Simulation summary

Calculations on the gas-phase dissociative ionization e⁻ + C2F3 → CF2 + CF⁺ + 2 e⁻ (parent molecule: trifluorovinyl radical) with CCSD(T)//ωB97X-D3(BJ) (remark: not checked against measurements) yield a thermochemical onset at 0 K of 11.75 eV.